Simulation summary

Ni3Se4O10Cl2 (C2/m), neutral O monovacancy (site 1 of 3), 38-atom cell, from the pure elements
functional: GGA-PBEsol
remark: not the ground state
defect formation energy: 1.49 eV

Nb2WAlC2 (P63mc), substitutional Sn on the Al site, 1 in 8
functional: HSE
ΔE_sub: 1.05 eV

Ca3AgIn2 (P4/mmm), (110) surface plane, 13.1 Å film
functional: r²SCAN
computed energy band gap: 0.00 eV

Ba2Bi2O7 (Imma), substitutional Rb on the Ba site (site 2 of 2), 1 in 8
functional: HSE
computed max. energy gap near EF: 1.405 eV
computed occupied-unoccupied gap: 0.000 eV

CaAuSb (P63mc), (11-20) surface plane, 4.6 Å film
functional: PET-MAD-S 1.6 (machine-learned potential)
remark: doubtful
γ_surf: 0.77 J m-2

ScGaN2 (R-3m), (10-10) surface plane, 4.5 Å film
functional: r²SCAN
electron affinity χ: 2.82 eV

ZrReSe4 (P-1), neutral Re monovacancy, 36-atom cell
functional: rVV10
D(E) averaged from about 0.4 eV below to about 0.4 eV above EF: 0.496 states/eV per atom

Ti5Fe4Ga (P4/mmm), (101) surface plane, 11.5 Å film
functional: r²SCAN
⟨dNN⟩: 2.475 Å
slab thickness d between the centres of the outermost atoms: 10.50 Å
minimum distance between any two atoms: 2.273 Å

Mo4S5Se2Te, substitutional Sb on the Se site (site 2 of 2) in a sheet, 1 in 8
functional: HSE
ΔE_sub: 2.12 eV

CdHgTe2 (Pm), neutral Cd monovacancy (site 1 of 3), 24-atom cell, from the pure elements
functional: PET-OMAD-S (machine-learned potential)
defect formation energy: 2.22 eV

BaFeS2O8 (P-3), neutral native Fe interstitial, 36-atom cell, from the pure elements
functional: vdW-DF-cx
remark: doubtful: it includes the strain energy of another functional's geometry
defect formation energy: 2.26 eV

CrIr2Rh (I4/mmm)
functional: GGA-PBEsol
net magnetization: 0.23 μ_B/atom

SrCaSO (I41md)
functional: vdW-DF-C09
heat of formation: -2.68 eV/atom

Cs2RbMnO4 (Imm2), (100) surface plane, 6.3 Å film
functional: GGA-PBEsol
maximum local spin moment: 1.425 μ_B

AgCu2GaS4 (Pmn21), substitutional Cd on the Ga site, 1 in 4
functional: HSE
D(E) averaged from about 0.4 eV below to about 0.4 eV above EF: 0.502 states/eV per atom

La2Hf2O5Se2 (I4/mmm), (101) surface plane, 8.0 Å film
functional: HISS+SOC
electron affinity χ: 1.59 eV